Computed values

| formula | space group | system | method | remark | result | lab value |
|---|---|---|---|---|---|---|
| RhIr2Te6 | C2/m | Bi substituting for Te (next to 3 Ir), 2.78% Bi | HSE06 | - | density of states within about 0.4 eV of the Fermi level 0.194 states/eV per atom | - |
| 4H-Ag | P6_3/mmc, #194 | (11-20) surface plane, film thickness 8.6 Å | SCC-DFTB (tight binding) | - | surface energy 1.2 J/m² | Ag (Fm-3m): mean surface energy 1.14 J/m² (crystal-vapour) |
| TaW3 | P4/mmm | Zr substituting for Ta, 1 in 8 | r2SCAN | - | substitution energy 0.9 eV | - |
| Ni2GaGeO6 | R3, #146 | In substitutional on Ga, on 1 of 4 sublattice sites | HSE06 | doubtful: it includes the strain energy of another functional's geometry | substitution energy 0.7 eV | - |
| La2Ni2Ga | Cmmm, #65 | - | HSE06 | - | density of states within about 0.4 eV of the Fermi level 0.567 states/eV per atom | - |
| Ca2Pt3Zn | R-3m, #166 | neutral Pt vacancy, 24-atom supercell | r2SCAN | - | density of states within about 0.4 eV of the Fermi level 0.360 states/eV per atom | - |
| SrAsP2 | P-1, #2 | - | SOGGA11-X | - | calculated band gap 2.7 eV | - |
| Sr3As2 | P-3m1, #164 | - | r2SCAN | doubtful: it relaxed to a cell whose proportions differ from the given one's by over 8% | formation energy -1.3 eV per atom | Sr3As2 (phase not stated): formation enthalpy -147.3 kcal/mol (298 K) |
| AgPbSeF | P4/nmm, #129 | (101) surface plane, film thickness 11.2 Å | PBEsol | - | ionization energy 5.0 eV | - |
| NbS2 | - | P substitutional on S in a sheet, on 1 of 24 sublattice sites | GAM | doubtful | work function 5.4 eV | - |
| CaTaGe | P4/nmm | (101) surface, 7.2 Å film | HSE06 | - | work function 2.2 eV | - |
| Si2GeSb3Te9 | Cm | - | rev-vdW-DF2 | - | mean distance from Ge to its 6 nearest neighbours 2.972 Å; mean distance from Si to its 6 nearest neighbours 2.856 Å | - |